Simulation summary

Q: What does r²SCAN+rVV10 give for a surface Ta atom (bonded to 5 O, and to O of the adsorbate; 1.9 Å below the adsorbate-free surface's top heavy atom) beside intact adsorbed EtOH on non-crystalline Ta2O5 carrying 4.7 OH per nm² of surface (coverage 0.79 per nm²) (remark: one small patch, and a learned potential made the glass; the surface is metastable, as it has a lower form)?
A: The shortest bond length Ta-O is 1.91 Å, the longest bond length Ta-O is 2.06 Å and the bond length Ta-O (to the adsorbate) is 2.25 Å.